Calculated properties

Within PET-OMat-S (machine-learned potential), orthorhombic LaPtGa2Al (space group Imm2, #44) is found to have a Hill-averaged shear modulus GH of 37.55 GPa, a Hill-averaged Young's modulus of 98.50 GPa, a Voigt-Reuss-Hill Poisson ratio ν_VRH of 0.312, a longitudinal wave velocity of the polycrystalline aggregate of 4.106 km s⁻¹, a polycrystalline transverse sound velocity of 2.147 km s⁻¹ and a Debye temperature from elastic constants of 261.7 K.
A neutral Te vacancy (next to 1 Ag and 3 Ga) in AgGaTe2 (space group R3m) (28-atom cell, from the pure elements) was studied in DFT-PBEsol, where its defect formation enthalpy ΔHf equals 2.37 eV.